DFT results

## Be1 Rb1 Rh1 Se3 in Cmcm, #63
r²SCAN results
hole mass (along c): 0.75 m_e
hole mass (along a): 2.9 m_e
hole mass (along b): 26 m_e

## Cl6 Hg2 In2 Zr1 in C2/m, #12
r2SCAN+rVV10 results
hole mass (at 20° from c): 0.20 m_e
hole mass (at 20° from the normal to the bc plane): 0.62 m_e
hole mass (along b): 2.5 m_e

## Au1 Bi1 F8 in P2₁/m, #11
r2SCAN+rVV10 results
hole mass (at 4° from [101]): 2.3 m_e
hole mass (along b): 3.9 m_e
hole mass (at 4° from [10−1]): 38 m_e

## Ag1 Bi1 Cs2 in Cmcm, #63
r2SCAN+rVV10 results
hole mass (along a): 2.2 m_e
hole mass (along c): 2.7 m_e
hole mass (along b): 3.6 m_e